First-principles data

crystal & case & method & remark & initial-state O 1s binding-energy shift (relative to its element's mean in the defect-free film) [eV] & initial-state O 1s binding-energy shift (relative to the same atom without the defect) [eV] \\
\hline
amorphous InGaZnO$_{4}$ & O atom (bonded to 3 In and 1 Ga; 2.98 Å from the defect) at interstitial H (charge -1; as H on metal; nearest metals Zn at 1.6 Å, In at 2.1 Å, Zn at 2.8 Å, In at 3.0 Å and Ga at 3.3 Å) & r2SCAN & not checked against measurements; a learned potential made the glass; usually not the lowest form at this charge; without the cell's charged background, about 0.2 eV higher per unit of positive charge; with the core hole its sign may differ & -0.29 & 0.13 \\